With r²SCAN, we obtain for WTiO4 in #47 an a-axis lattice constant of 2.859 Å, a length of lattice vector b of 6.760 Å, a cell length c of 6.774 Å, a ρ of 7.501 g/cm³, a ⟨dNN⟩ of 1.967 Å and an average distance d_avg from Ti to the 6 nearest atoms of 1.989 Å.